triclinic NbBaF6 in P-1, no. 2 by r2SCAN meta-GGA => V/N 14.7 Å^3/atom
RhB in P63/mmc by DFT (PBE) => crystal density 9.22 g/cm3, energy above the convex hull of competing phases -59 meV/atom, cohesive energy 6.38 eV/atom, total DOS at the Fermi energy 0.14 per eV per atom
chalcopyrite copper aluminium disulphide in I-42d, no. 122 by r²SCAN+rVV10 => formation energy -0.97 eV/atom
Ga2AsP region 1.5 µm thick with a doping level of 1 × 10¹⁵ cm⁻³ by diode avalanche simulation with ionisation coefficients from HSE06-matched PBE bands and PBE phonons => BV 62.1 V
HO–Si–NH–Si(O)–NH2 surface dimer under −1% strain by VASP (PBE, half hole) => O 1s binding energy shift -0.29 eV, N 1s binding energy shift 0.14 eV, left-atom Si 2p BE shift 1.38 eV, Si 2p core-level shift of the right atom 1.70 eV
orthorhombic lithium aluminum ditelluride in Pnma, no. 62 by r²SCAN+rVV10 => formation energy -0.77 eV/atom
rhombohedral Cu2Ca3P2S in R-3m, no. 166 by r²SCAN+rVV10 => V/N 19.3 Å^3/atom
rhombohedral La3AsS3 in R3c, no. 161 by HSE06 hybrid DFT => calculated direct gap Eg^dir 1.43 eV